Computed values

orthorhombic ZrSi2O6 [C222] was studied in PBE0@PBE, where its theoretical smallest direct gap equals 7.772 eV.
tetragonal tin tetrafluoride [I4/mmm] (at a pressure of 2 GPa) was studied in LDA, where its theoretical smallest direct gap equals 3.282 eV.
orthorhombic BaAg2ZrTe4 [Cmm2] (at a pressure of 1 GPa) was studied in GLLB-SC, where its theoretical smallest direct gap equals 2.435 eV.
Within r2SCAN, tetragonal BaCaTi2O6 [I-42m] (under biaxial strain of +3.6% in the (100) plane) is found to have a theoretical smallest direct gap of 2.262 eV.
Within GW (G0W0@PBE), rhombohedral Sn3S2Se4 [R3] (at a pressure of 1.5 GPa) is found to have a theoretical smallest direct gap of 1.268 eV.
Within GFN1-xTB (tight binding), monoclinic ZrSi5N8 [Pm] (under biaxial strain of +3% in the (010) plane) is found to have a theoretical smallest direct gap of 1.435 eV.
Within HSE03, Sr2TiSnO6 [I4/m] (+2% uniaxial strain along [110]) is found to have a theoretical smallest direct gap of 4.070 eV.
A sheet of SnSb2Se2Te2 (+1.6% uniaxial strain along a shortest lattice vector) was studied in HSE06@PBE, where its theoretical smallest direct gap equals 0.800 eV.